Calculated properties

crystal, space group, case, theory, remark, workfunction [eV], experiment
cubic RuCuZn2 (110), No. 225, 8.3 Å thick film, DFT (PBEsol), -, 4.71, -
WReSSe3, Pmn21, "sheet, 2 layers", rVV10, "doubtful: the cells may differ in a second way, such as a distortion that only some of them made, so their differences needn't come from the stated change", 4.48, -
tetragonal MgNi4As2 (001), No. 136, 3.7 Å thick film, hybrid DFT (HSE06), -, 4.65, -
tetragonal Ca5ZnIn4 (110), No. 123, 10.7 Å thick film, DFT (PBEsol), "doubtful: the cells may differ in a second way, such as a distortion that only some of them made, so their differences needn't come from the stated change", 3.18, -
tetragonal Pt4Cu (110), No. 87, 4.3 Å thick film, r2SCAN+SOC, -, 5.50, -
AgCuO2, P21/c, "(010) surface, 8.2 Å film", r2SCAN+D4+SOC, -, 5.80, -
tetragonal Y5NiAu4 (101), No. 123, 10.3 Å thick film, DFT (r2SCAN), -, 3.59, -
tetragonal V2In (110), No. 139, 8.9 Å thick film, DFT (PBEsol), -, 4.58, -
hexagonal Hg (10-10), No. 194, 11.0 Å thick film, hybrid DFT (HSE06), -, 4.31, "Hg (solid, R-3m): work function = 4.49 eV"
orthorhombic TiNb2Mo3 (010), No. 38, 6.8 Å thick film, DFT (r2SCAN), -, 4.68, -
Ni6Ga8Al, R-3, "(10-11) surface, 11.1 Å film", DFT (PBEsol), -, 4.62, -
Sc3Rh2Ag, P4/mmm, "(110) surface, 6.8 Å film", BEEF-vdW, -, 3.92, -
orthorhombic Hf3Ti2In (010), No. 65, 19.8 Å thick film, DFT-LDA, -, 3.59, -
rhombohedral CaPdCuGa (11-20), No. 160, 12.8 Å thick film, DFT (r2SCAN), -, 3.87, -
tetragonal CrNiN2 (110), No. 122, 4.5 Å thick film, DFT (r2SCAN), doubtful, 4.91, -
hexagonal Y3NiSn5 (10-10), No. 189, 19.9 Å thick film, DFT-LDA, -, 3.59, -
Ta2AuAl, I4/mmm, "(100) surface, 7.8 Å film", hybrid DFT (HSE06), -, 4.12, -
tetragonal Hf2Ti2BiSb (100), No. 107, 4.0 Å thick film, DFT (PBEsol), -, 3.75, -
monoclinic MnBSi (010), No. 11, 7.1 Å thick film, DFT (r2SCAN), doubtful, 4.57, -
Zr2AuAg, I4/mmm, "(100) surface, 8.5 Å film", DFT (r2SCAN), -, 3.66, -
CsCl-type FeSi (110), -, 13.5 Å thick film, DFT-LDA, -, 5.21, -
tetragonal Sc2ZrPd (110), No. 123, 9.3 Å thick film, r2SCAN+SOC, -, 3.47, -
tetragonal Y2SbTe (110), No. 123, 9.2 Å thick film, DFT-LDA, doubtful, 3.35, -
tetragonal U2Ir2Sn (100), No. 127, 7.6 Å thick film, DFT (r2SCAN), doubtful, 3.28, -
rhombohedral CoAg2Cu (11-20), No. 160, 8.1 Å thick film, DFT (PBEsol), -, 4.33, -
Ba5AgZn4, P4/mmm, "(101) surface, 11.8 Å film", DFT (r2SCAN), -, 2.74, -
WMo2Se4Te2, -, "As substituting for Se (site 2 of 4) in a sheet, 1 in 12", optB86b-vdW, doubtful, 5.63, -
rock-salt NpS (001), -, 10.8 Å thick film, PBEsol+SOC, -, 2.89, -
GdCrO4, -, "slab cut parallel to the (110) plane, around 10 Å in thickness", DFT (PBEsol), -, 4.63, -
hexagonal Hf6AlAs2 (10-10), No. 189, 12.5 Å thick film, DFT (PBEsol), -, 3.74, -
Hf5Ru6Sn, Immm, "(001) surface, 13.6 Å film", optB88-vdW, -, 4.79, -
hexagonal Zr2TiAl3 (10-10), No. 194, 4.7 Å thick film, HSE03, -, 3.84, -